Computed values

We ran r2SCAN on orthorhombic CaCoIn2 [Cmcm] (in the unit cell of CaIrIn2) and found that its mean NN distance is 2.780 angstrom and its ⟨d⟩ from the Co site to its 9 NNs is 2.855 angstrom.
We ran r2SCAN on orthorhombic Ta3W [Immm] (shear strain of +1.8% between the [100] and [010] directions) and found that its mean NN distance is 2.772 angstrom, its distance from tungsten to the closest atom in its first coordination shell is 2.761 angstrom and its longest W bond length in the first coordination shell is 2.853 angstrom.
When rhombohedral RbO3I [R3m] (in the unit cell of KO3I) is calculated with r2SCAN (remark: doubtful), the mean NN distance is 2.063 angstrom.
When TiZrO4 [C2/m] (on the lattice of TiWO4) is calculated with r2SCAN, the mean NN distance is 1.886 angstrom and the ⟨d⟩ from the Zr site to its 6 NNs is 2.060 angstrom.
When orthorhombic Ta5C6 [Cmmm] is calculated with r2SCAN, the mean NN distance is 2.015 angstrom, the lattice constant a is 3.080 angstrom, the unit-cell edge length c is 3.023 angstrom and the mean first-shell distance ⟨R⟩ for the C site is 2.101 angstrom.
When orthorhombic CsPbBr3 [Pnma] (-2.4% strain along [010], no Poisson relaxation) is calculated with r2SCAN, the mean NN distance is 3.101 angstrom, the distance from bromine to the closest atom in its first coordination shell is 2.864 angstrom and the longest Br bond length in the first coordination shell is 3.236 angstrom.
When orthorhombic Ru3Pd3Al5Sn [Cmm2] (in the unit cell of Ru3Pd3Al5Ga) is calculated with r2SCAN, the mean NN distance is 2.557 angstrom and the ⟨d⟩ from the Sn site to its 14 NNs is 2.816 angstrom.
When cubic SrPtF6 [Fm-3m] ((001) plane strained biaxially by +4.5%, remaining dimensions unchanged) is calculated with HSE06, the mean NN distance is 2.004 angstrom, the distance from strontium to the closest atom in its first coordination shell is 2.399 angstrom and the longest Sr bond length in the first coordination shell is 2.580 angstrom.
We ran r2SCAN on rhombohedral YZr2Au4Zn [R-3m] (in the unit cell of YZr2Rh4Zn) and found that its mean NN distance is 2.713 angstrom and its ⟨d⟩ from the Au site to its 14 NNs is 3.004 angstrom.
When Ni3Sn4 [C2/m] (-3.6% uniaxial strain along [100], other dimensions held) is calculated with r2SCAN, the mean NN distance is 2.552 angstrom, the distance from tin to the closest atom in its first coordination shell is 2.474 angstrom and the longest Sn bond length in the first coordination shell is 2.873 angstrom.
When tetragonal La5Cd2Sn [I4/mcm] (in the unit cell of La5Zn2Sn) is calculated with r2SCAN, the mean NN distance is 3.187 angstrom and the ⟨d⟩ from the Cd site to its 9 NNs is 3.297 angstrom.
We ran r2SCAN on ReCo2Ge [Fm-3m] (on the lattice of MnCo2Ge) and found that its mean NN distance is 2.462 angstrom and its ⟨d⟩ from the Re site to its 8 NNs is 2.462 angstrom.
We ran r2SCAN on Ti4RuFe3 [I4/mmm] (-2.25% biaxial strain in the (001) plane, other dimensions held) and found that its mean NN distance is 2.530 angstrom, its distance from iron to the closest atom in its first coordination shell is 2.518 angstrom and its longest Fe bond length in the first coordination shell is 2.557 angstrom.
We ran r2SCAN on monoclinic Hf8Ir4As3P [Cm] (in the unit cell of Hf8Ni4As3P) and found that its mean NN distance is 2.550 angstrom and its ⟨d⟩ from the Ir site to its 9 NNs is 2.685 angstrom.
When CF4 phase II is calculated with HSE06+D3, the mean NN distance is 1.326 angstrom and the conventional-cell β is 119.3 deg.
When Sc6Zn5In [Cmmm] (on the lattice of Sc6Zn5Al) is calculated with r2SCAN, the mean NN distance is 2.849 angstrom and the ⟨d⟩ from the In site to its 14 NNs is 3.124 angstrom.